Simulation summary

Task: estimate the LDA (VWN) result for a Ga-for-Si substitution (Ga_{Si}) in GeSiTi₂ (Pmmm) (dopant: Ga, 25%).
Answer: density of states N(E) averaged over approximately EF ± 0.4 eV 0.623 states/eV per atom

Task: estimate the GGA-PBEsol result for a neutral Ti vacancy (V_{Ti}) in MoN₂Ti (P-3m1) (supercell size: 36 atoms).
Answer: density of states N(E) averaged over approximately EF ± 0.4 eV 0.451 states/eV per atom

Q: What does GGA-PBE give for Ga₂InN₃ (Cm)?
A: The theoretical bandgap energy is 0.7 eV.

Q: What does GGA-PBE give for a slab model of the (0001) surface of Ag (~7 Å thick)?
A: The theoretical bandgap energy is 0.0 eV.

Q: What does GGA-PBEsol give for O substituting for F in rhombohedral FeF3 (R-3c) (1 in 24) (remark: not the ground state; doubtful: the cells may be in different spin or electronic states, so their differences needn't come from the stated change)?
A: The substitutional energy is 2.3 eV.

Task: estimate the r²SCAN result for the (10-10) face of NiRu (R-3m) (6.0-Å-thick slab).
Answer: electron work function 4.8 eV

Task: estimate the GGA-PBEsol result for a 2D sheet of STeTi.
Answer: lattice parameter a 3.477 angstrom, mean NN distance 2.527 angstrom, vertical distance between the top and bottom atoms 3.249 angstrom and avg. distance from Te to its 3 NNs 2.800 angstrom

Q: What does GGA-PBEsol give for the (10-10) face of SZr (P6₃/mmc) (8.7-Å-thick slab)?
A: The density of states N(E) averaged over approximately EF ± 0.2 eV is 0.885 states/eV per atom.